Calculated properties

amorphous SiO₂ with a methylated surface, used as a model of SiOCH, having 2.8 Si-CH₃ and 1.4 OH per square nanometer, reaction O-H* + Ru(EtCp)2 → O-Ru(EtCp)* + EtCpH (Ru(EtCp)2 = bis(ethylcyclopentadienyl)ruthenium) at a full inhibitor layer of (dimethylamino)trimethylsilane (bound by SiMe3(NMe2) + H* → SiC3H9* + C2H7N; 0.7 per nm²), lateral cell area: 1.45 nm²; rev-vdW-DF2//r2SCAN+rVV10 (remark: not checked against measurements; one patch of a glass that a learned potential made; the slab may have a lower form); apparent activation energy relative to the separated reactants: 1.81 eV; ETS − EIS, with the adsorbed state as initial state (IS): 2.48 eV; shift of the transition-state energy by the inhibitor, inhibited less uninhibited surface, each at its best site: 0.61 eV; reaction energy from the separated reactants to the adsorbed products: 1.04 eV; energy of the separated products relative to the separated reactants: 2.47 eV
bare W(110) slab, reaction MoCl5 → MoCl4* + Cl* at a full inhibitor layer of butylamine (bound by BuNH2 → C4H10N* + ½ H2; 6.1 per nm²), less one molecule per cell,, lateral cell area: 1.48 nm²; optB88-vdW//r2SCAN+rVV10 (remark: not checked against measurements; other bonds change too; the inhibitors move aside, over an unknown barrier; the top may be a constrained point on the way into the layer); apparent activation energy relative to the separated reactants: -0.64 eV; shift of the transition-state energy by the inhibitor, inhibited less uninhibited surface, each at its best site: 5.35 eV
bare Ru(0001) slab, reaction HfI4 → HfI3* + I* at a full inhibitor layer of butylphosphonic acid (bound by BuPO3H2 → PC4H10O3* + ½ H2; 5.7 per nm²), less one molecule per cell,, lateral cell area: 1.57 nm²; optB88-vdW//r2SCAN+rVV10 (remark: not checked against measurements; from a constrained structure, not a true saddle; includes a rearrangement of the surface; the inhibitors move aside, over an unknown barrier; the reference layer relaxed to a lower form; the top may be a constrained point on the way into the layer); apparent activation energy relative to the separated reactants: 1.70 eV; shift of the transition-state energy by the inhibitor, inhibited less uninhibited surface, each at its best site: 6.34 eV
non-crystalline Si₃N₄ with 4.3 surface NH₂ and 4.3 surface NH per square nanometer, reaction [C5H7O2]* + Hf(NO3)4 → NO3* + [C5H7O2]Hf(NO3)3 at a full inhibitor layer of acetylacetone (enol) (bound by Hacac + NH2* → C5H7O2* + NH3; 3.4 per nm²), less one molecule per cell,, lateral cell area: 1.16 nm²; HSE06-D3(BJ)//r2SCAN+rVV10 (remark: not checked against measurements; from a constrained structure, not a true saddle; its edge-sharing tetrahedra may be unusually reactive; one patch of a glass that a learned potential made; the slab has a lower form); apparent activation energy relative to the separated reactants: 1.42 eV; ETS − EIS, with the adsorbed state as initial state (IS): 2.87 eV
a-HfO₂ slab with 6.7 surface OH per nm², reaction [C4H9S]* + HfI4 → I* + [C4H9S]HfI3 at a full inhibitor layer of butanethiol (bound by BuSH + OH* → C4H9S* + H2O; 3.3 per nm²), lateral cell area: 1.19 nm²; rev-vdW-DF2//r2SCAN+rVV10 (remark: not checked against measurements; from a constrained structure, not a true saddle; one patch of a glass that a learned potential made); apparent activation energy relative to the separated reactants: -0.36 eV; ETS − EIS, with the adsorbed state as initial state (IS): 0.59 eV
amorphous Al2O3 with 7.2 F per nm², reaction F* + aniline → NHPh* + HF, 1.11 nm² cell; ωB97M-V//r2SCAN+rVV10 (remark: r2SCAN+rVV10 missed its lab check on barriers; one patch of a glass that a learned potential made; the slab has a lower form); apparent activation energy relative to the separated reactants: 0.23 eV